Calculated properties

crystal	symmetry	case	functional	remark	suppression of the phonon thermal conductivity at 300 K [%]	300 K thermal resistivity rise due to defects [m K/kW]
4H-silicon carbide	P63mc, hexagonal	interstitial H atom, 4H structure, charge state -1, defect density 1e20 cm^-3, orientationally averaged, electron-phonon scattering not included	PBEsol (partly with r2SCAN force constants) + T-matrix and Boltzmann transport	the same calculation in r2SCAN missed its lab check on dopants that give free carriers; the defect's scattering is probably a little low	36	1.3